TlOCl (thallium(III) oxychloride) (No. 59) / r2SCAN+rVV10 / O-p weight at the VB edge: 81 %
TmBS3 (P63/m) / DFT (r2SCAN) (remark: 4f moments left out) / net magnetic moment μ: 0.00 Bohr magnetons per atom
CaMn$_2$N$_2$ (No. 164) / DFT (r2SCAN) / E$_f$: -0.74 eV per atom
Ho$_2$SiO$_5$ (holmium oxyorthosilicate) (No. 14) / hybrid DFT (HSE06) / D$_{calc}$: 7.38 g cm⁻³ / E$_{hull}$ (compound itself excluded from the hull): 23 meV atom⁻¹
KGdTe$_2$ (No. 166) / DFT (PBE) / net magnetic moment μ: 0.00 Bohr magnetons per atom
Cs$_3$FeCl$_5$ (No. 140) / r2SCAN+U+rVV10 / E$_f$: -1.96 eV per atom
Ca$_2$Mn$_2$ScO$_7$ (No. 1) / r2SCAN+U (remark: the magnetic order is undecided) / maximum on-site magnetic moment: 3.32 μ_B / spontaneous magnetization: 0.62 T / energetic preference for ferromagnetism over the lowest-lying alternative ordering: 1 meV per magnetic atom
Na$_2$Fe$_3$O$_6$ (No. 2) / DFT (r2SCAN) / atomic volume: 11.4 A^3/atom
Na2(ClO4)F (Ima2) / DFT (r2SCAN) / E$_f$: -1.18 eV per atom
SrGe(BO$_3$)$_2$ (No. 148) / DFT (r2SCAN) / atomic volume: 10.8 A^3/atom
Zr$_5$Sn$_2$Si (No. 140) / DFT (r2SCAN) / E$_f$: -0.73 eV per atom
Sc$_4$Ir$_7$Si$_6$ (No. 229), compare: elements / DFT-LDA / theoretical LDA band gap: 0.00 eV